First-principles data

HSE06 gives an In vacancy near the interface of HfO2 on In-terminated InAs(001) (6.7 Å into the InAs from interface 2, the lower cation-terminated (001) face of InAs against HfO2, at a site bonded to 4 As) (remark: one site in one model; the defect moves or rebonds away from this site; this method missed its lab check) an isotropic 115In hyperfine splitting constant of the atom bearing the most spin density, in the +2 charge state of 2929.2 MHz.
r2SCAN gives lead-site chromium (Cr_Pb) in orthorhombic lead zirconium oxide (at the 4g position with 4 O nearest neighbors at 2.50 Å on average) a no. of unpaired electrons for defect charge +4 of 0.0, a no. of unpaired electrons for defect charge +3 of 1, a no. of unpaired electrons for defect charge +1 of 3, a no. of unpaired electrons for defect charge 0 of 4, a no. of unpaired electrons for defect charge -2 of 4 and a Cr site-projected magnetic moment inside the PAW augmentation sphere, defect charge +3 of 1.05 Bohr magnetons.
HSE06 on r2SCAN geometries gives a Ga atom (bonded to 4 O; 3.44 Å from the defect) at an O vacancy with one H 2.2 Å away (charge -1; as H on metal; the missing O was bonded to 1 Ga and 3 Zn; the metals nearest to the vacant site are Zn at 1.5 Å, Zn at 1.9 Å, Zn at 2.1 Å, Ga at 2.3 Å and Ga at 3.4 Å) in amorphous Ga-Zn oxide (Ga:Zn = 1:1) (remark: such values missed their lab check; a learned potential made the glass; the structure isn't a minimum in HSE06; metals trap two of the electrons) a ⁷¹Ga quadrupole coupling constant (C_Q) of 17.6 MHz.
ωB97X-D3(BJ) predicts that the WH3Br2 + SiH4 → WH4Br + SiH3Br TS (ligand exchange, gas phase) (doublet pathway) has a d(W–Br) of the breaking bond of 2.60 angstrom, a Mayer bond index of the breaking W···Br bond of 0.64, a d(Si–H) of the breaking bond of 2.09 angstrom, a Mayer bond index of the breaking Si···H bond of 0.15, a W-H distance (forming bond) of 1.69 angstrom and a forming-bond W-H Mayer BO of 0.78.
ωB97X-D3(BJ) predicts that gas-phase ligand exchange between SiHCl2CH2CH3 and Zn(C2H5)2 to form SiCl2(CH2CH3)2 and ZnH(C2H5) has a r_Si–C (new bond in product 1) of 1.85 angstrom, a MBO of the newly formed Si–C bond in product 1 of 1.12, a Hirshfeld atomic charge of silicon in product 1 of 0.37 e, a newly formed Zn–H bond distance in product 2 of 1.54 angstrom, a Zn-H Mayer BO (bond formed, product 2) of 0.94 and a Hirshfeld charge on Zn in the second product of 0.41 e.
r2SCAN on HSE06 geometries gives a complex of aluminum-site magnesium and aluminum-site magnesium (Mg_Al–Mg_Al) in α-aluminium oxide (charge 0, spin 1, about Ci symmetry, nucleus: O with 4 Al at 1.87 to 2.04 Å, 2.51 Å from the atom with the most spin, mean of 2 alike) a ∫(ρ↑ − ρ↓) dV over the atom's Voronoi cell of 0.148 electrons.
optB88-vdW//rev-vdW-DF2 gives CH3C(C)NH(ads) on Pt(111) (remark: the same calculation in rev-vdW-DF2 missed its lab check) a reaction energy to form it from the gases CH4, NH3 and H2 of 2.95 eV.
LDA predicts that a bilayer of boron phosphide on WSSe (S-W-Se from the bottom) sliding from AbA Ba to AbA Cb stacking (sites lettered from the bottom, anions in capitals, strained to a common lattice) (remark: not checked against measurements) has a lattice parameter of 3.186 angstrom, a change in the electrostatic potential offset (upper vacuum plateau minus lower) of 80.6 mV, a switchable 2D polarisation (half the magnitude of the change in vertical dipole per unit area) of 0.357 pC/m, a sliding barrier (out of AbA Cb stacking) of 26.49 meV per unit cell, a sliding barrier per area (out of AbA Cb stacking) of 3.013 meV/Å² and a sliding barrier (out of AbA Ba stacking) of 0.60 meV per unit cell.